[HSE06 on r2SCAN geometries] am-InGaZnO₄, O atom (bonded to 1 In, 1 Ga and 1 Zn; 2.80 Å from the defect) at interstitial H (charge +1; as a hydroxyl; nearest metals Zn at 2.2 Å, Ga at 2.3 Å, In at 2.4 Å, In at 2.6 Å and Zn at 2.7 Å) (remark: such values missed their lab check; a learned potential made the glass): NQCC C_Q for ¹⁷O = 6.06 MHz